DFT results

## N2OTi6(10-10) surface (P-31m), 17.8-Å-thick slab
vdW-DF3-opt2 results
electronic density of states near the Fermi level (within about 0.2 eV): 0.830 states/eV per atom

## CoCr2Ge (F-43m)
DFT (PBEsol) results
remark: doubtful
mean atomic volume: 11.5 A^3/atom

## Al4CoCu3 (P4/mmm), Hg replacing Al (Hg_Al) (next to 6 Al and 8 Cu), 1 in every 16 substituted
r2SCAN meta-GGA results
unit-cell parameter a: 2.915 angstrom
c-axis lattice parameter: 11.98 angstrom
⟨dNN⟩ (dopant site, 14-fold coordination): 2.821 angstrom
volumetric strain based on volume per atom: 1.657 %

## Mn3P(001) surface (Cmcm), 3.4-Å-thick slab
DFT (PBEsol) results
remark: not the ground state
E_surf: 2.72 J/m^2

## Ge5Nb2SiTi (C2)
PET-OMat-S (machine-learned potential) results
K0: 135 GPa

## AsGa4InSb4(010) surface (Cm), 8.6-Å-thick slab
HSE06 hybrid DFT results
calculated bandgap: 1.25 eV

## CdZn4Se3Te2 (Imm2)
DFT (PBEsol) results
mean atomic volume: 25.7 A^3/atom

## GeSi2Y6Zn3 (C2/m)
DFT (PBEsol) results
enthalpy of formation: -0.55 eV per atom

## Cs4Pd2Se3Te (Pm)
HSE06 hybrid DFT results
K0: 24 GPa

## Cr6MgP4 (P-6m2)
DFT (PBEsol) results
electronic density of states near the Fermi level (within about 0.4 eV): 1.004 states/eV per atom
spin polarization around the Fermi energy: -3.09 %
largest single-site spin moment (m_max): 0.514 Bohr magnetons

## Se4Sr5Te (I4/m), S replacing Se (S_Se), 1 in every 16 substituted
DD-r2SCANH results
calculated maximum gap around the Fermi energy: 3.653 eV
calculated gap between the highest occupied and lowest unoccupied levels: 3.653 eV

## ScTeZr(101) surface (P4/nmm), 10.9-Å-thick slab
r2SCAN meta-GGA results
work function: 3.16 eV